| crystal | space group | theory | calculated energy band gap [eV] |
|---|---|---|---|
| LiAg₄Zn₇In₄Te₁₆ | I4̄ | HSEsol | 0.00 |